Simulation summary

rhombohedral IrCu3 (R-3m), (11-20)-oriented surface, thickness t = 7.8 Å | r2SCAN | calculated band gap 0.00 eV
orthorhombic PbSn2S2Se (Cmc2_1) | PBEsol | calculated band gap 0.37 eV